Q: What does PBEsol give for LuNi4Ga intermetallic [F-43m, #216]?
A: The density of states within about 0.2 eV of the Fermi level is 0.743 states/eV per atom, the shear modulus (Hill average) is 54.31 GPa, the Young's modulus (Hill average) is 146.8 GPa, the elastic constant C11 is 224.4 GPa, the elastic constant C12 is 135.9 GPa and the elastic constant C44 is 62.29 GPa.